Calculated properties

| compound | system | method | remark | result |
|---|---|---|---|---|
| 6-cation-layer brookite TiO2(001) slab in vacuum | indexed on a 9.2 × 5.4 × 5.1 Å cell, with 1 H2O taken up on each face per 50 Å² cell | one-shot HSE06 on r2SCAN+rVV10 orbitals and geometries | not checked against measurements; sensitive to the arrangement of H; one-shot gaps come out too wide in this compound; the k-mesh can miss a band edge | electron affinity χ (two-surface average) 4.00 eV; calculated band gap Eg (counting any surface states) 4.32 eV |
| freestanding (010)-oriented monoclinic ZrO2 (P21/c) thin film with a thickness of 6 cation layers | with 1 HCl taken up on each face per 27 Å² cell | HSE06 on r2SCAN+rVV10 geometries | not checked against measurements; sensitive to the arrangement of H; the k-mesh can miss a band edge | EA (bulk band edge, mean of both faces) 3.87 eV |
| freestanding (010)-oriented monoclinic HfO2 (P21/c) thin film with a thickness of 6 cation layers | with 2 × (O replaced by 2 F) on each face per 26 Å² cell | r2SCAN+rVV10 | not checked against measurements; the k-mesh can miss a band edge | EA (bulk band edge, mean of both faces) 4.54 eV |
| slab model of the orthorhombic Pca21 Hf0.5Zr0.5O2 (101) surface (free-standing, 5 cation layers) | polar axis c, Hf and Zr in alternate planes, bare | r2SCAN+rVV10 | not checked against measurements; it may have no barrier to the lower form; only metastable; the k-mesh can miss a band edge | Eea relative to the bulk conduction-band edge (positively polarised face) 1.74 eV; depth of the bulk conduction band minimum below the vacuum level of the negative polar face 2.77 eV |